Simulation summary

[r²SCAN+U with the gap of HSE06, with independent particles] monoclinic Y2MoO6: extinction coefficient κ of the film at a wavelength of 193 nm = 0.67, index of refraction of the film at 193 nm = 2.26
[r²SCAN, with independent particles] Fe4Ni15Al (P4/mmm): extinction coefficient κ of the film at a wavelength of 193 nm = 1.73, index of refraction of the film at 193 nm = 1.52, absorber thickness for OD = 3 at λ = 193 nm = 63 nm
[r²SCAN, with independent particles] La2Ru2Si2C (C2/m, #12): extinction coefficient κ of the film at a wavelength of 193 nm = 1.95, index of refraction of the film at 193 nm = 1.77, absorber thickness for OD = 3 at λ = 193 nm = 55 nm
[r²SCAN+U with the gap of HSE06, with independent particles] Mn3Nb6O11 (P-3m1, #164): extinction coefficient κ of the film at a wavelength of 193 nm = 1.25, index of refraction of the film at 193 nm = 1.96
[r²SCAN, with independent particles] Ni2MnIn (Fm-3m, #225): extinction coefficient κ of the film at a wavelength of 193 nm = 1.73, index of refraction of the film at 193 nm = 1.69, absorber thickness for OD = 3 at λ = 193 nm = 62 nm
[r²SCAN+rVV10, with independent particles] TiAsTe (Immm, #71): extinction coefficient κ of the film at a wavelength of 193 nm = 1.86, index of refraction of the film at 193 nm = 1.43, absorber thickness for OD = 3 at λ = 193 nm = 59 nm
[r²SCAN+rVV10, with independent particles] CaPtP (Pmc2_1, #26): extinction coefficient κ of the film at a wavelength of 193 nm = 1.63, index of refraction of the film at 193 nm = 1.83
[r²SCAN, with independent particles] PdAg (Pm-3m, #221): extinction coefficient κ of the film at a wavelength of 193 nm = 1.19, index of refraction of the film at 193 nm = 1.05, absorber thickness for OD = 3 at λ = 193 nm = 94 nm
[r²SCAN+rVV10, with independent particles] ordered Bi2Te2.5Se0.5 (C2/m, #12): extinction coefficient κ of the film at a wavelength of 193 nm = 1.09, index of refraction of the film at 193 nm = 1.17
[r²SCAN, with independent particles] Ag2Au3Zn3 (Immm): extinction coefficient κ of the film at a wavelength of 193 nm = 1.35, index of refraction of the film at 193 nm = 1.25
[r²SCAN with the gap of HSE06, with independent particles] NaCl-type SrO: extinction coefficient κ of the film at a wavelength of 193 nm = 0.44, index of refraction of the film at 193 nm = 2.15
[r²SCAN+U with the gap of HSE06, with independent particles] perovskite DyMnO3: extinction coefficient κ of the film at a wavelength of 193 nm = 0.58, index of refraction of the film at 193 nm = 2.48
[r²SCAN+U+rVV10 with the gap of HSE06, with independent particles] cubic BAs (F-43m, #216): extinction coefficient κ of the film at a wavelength of 193 nm = 2.76, index of refraction of the film at 193 nm = 4.96
[r²SCAN with the gap of HSE06, with independent particles] ZnBeSi2N4 (Pc): extinction coefficient κ of the film at a wavelength of 193 nm = 0.04, index of refraction of the film at 193 nm = 2.62
[r²SCAN, with independent particles] Zr4Zn2O (C2/m): extinction coefficient κ of the film at a wavelength of 193 nm = 1.67, index of refraction of the film at 193 nm = 1.61, absorber thickness for OD = 3 at λ = 193 nm = 65 nm
[r²SCAN+U with the gap of HSE06, with independent particles] CuNbO3F (P-1): extinction coefficient κ of the film at a wavelength of 193 nm = 0.80, index of refraction of the film at 193 nm = 2.55
[r²SCAN, with independent particles] Au3Sn (I4/mmm, #139): extinction coefficient κ of the film at a wavelength of 193 nm = 1.74, index of refraction of the film at 193 nm = 1.34
[r²SCAN, with independent particles] TbZnSn2 (P4/nmm, #129): extinction coefficient κ of the film at a wavelength of 193 nm = 2.20, index of refraction of the film at 193 nm = 0.95, absorber thickness for OD = 3 at λ = 193 nm = 51 nm
[r²SCAN+U with the gap of HSE06, with independent particles] KCu2H3P2O8F2 (C2/m, #12): extinction coefficient κ of the film at a wavelength of 193 nm = 0.18, index of refraction of the film at 193 nm = 1.63
[r²SCAN, with independent particles] Ni2GaAl2 (P-3m1, #164): extinction coefficient κ of the film at a wavelength of 193 nm = 2.30, index of refraction of the film at 193 nm = 1.44
[r²SCAN+U with the gap of HSE06, with independent particles] Sr2V3O9 (Cc): extinction coefficient κ of the film at a wavelength of 193 nm = 1.10, index of refraction of the film at 193 nm = 2.29
[r²SCAN+rVV10, with independent particles] KCd2Bi2 (P4/nmm, #129): extinction coefficient κ of the film at a wavelength of 193 nm = 1.86, index of refraction of the film at 193 nm = 0.64
[r²SCAN with the gap of HSE06, with independent particles] SiAs4S7 (P-3m1, #164): extinction coefficient κ of the film at a wavelength of 193 nm = 2.06, index of refraction of the film at 193 nm = 1.01
[r²SCAN, with independent particles] As (Im-3m, #229): extinction coefficient κ of the film at a wavelength of 193 nm = 2.29, index of refraction of the film at 193 nm = 0.73, absorber thickness for OD = 3 at λ = 193 nm = 50 nm
[r²SCAN+rVV10, with independent particles] Tm5Pt2 (C2/c, #15): extinction coefficient κ of the film at a wavelength of 193 nm = 1.80, index of refraction of the film at 193 nm = 1.34, absorber thickness for OD = 3 at λ = 193 nm = 61 nm
[r²SCAN, with independent particles] TiNi6Si (P4/mmm): extinction coefficient κ of the film at a wavelength of 193 nm = 1.93, index of refraction of the film at 193 nm = 1.41
[r²SCAN, with independent particles] La2Pd12As7 (P-3, #147): extinction coefficient κ of the film at a wavelength of 193 nm = 1.79, index of refraction of the film at 193 nm = 1.79
[r²SCAN, with independent particles] Mg2ZnAl3 (R-3m, #166): extinction coefficient κ of the film at a wavelength of 193 nm = 1.97, index of refraction of the film at 193 nm = 0.22, absorber thickness for OD = 3 at λ = 193 nm = 62 nm
[r²SCAN, with independent particles] Ba2BiO4 (I4/mmm, #139): extinction coefficient κ of the film at a wavelength of 193 nm = 1.00, index of refraction of the film at 193 nm = 2.06, absorber thickness for OD = 3 at λ = 193 nm = 105 nm
[r²SCAN, with independent particles] BaGa2H2 (P-3m1): extinction coefficient κ of the film at a wavelength of 193 nm = 1.74, index of refraction of the film at 193 nm = 1.11
[r²SCAN, with independent particles] YIr2Ga2 (P4/nmm, #129): extinction coefficient κ of the film at a wavelength of 193 nm = 1.84, index of refraction of the film at 193 nm = 1.67, absorber thickness for OD = 3 at λ = 193 nm = 59 nm
[r²SCAN, with independent particles] YIrGe (Pnma, #62): extinction coefficient κ of the film at a wavelength of 193 nm = 1.99, index of refraction of the film at 193 nm = 2.04, absorber thickness for OD = 3 at λ = 193 nm = 53 nm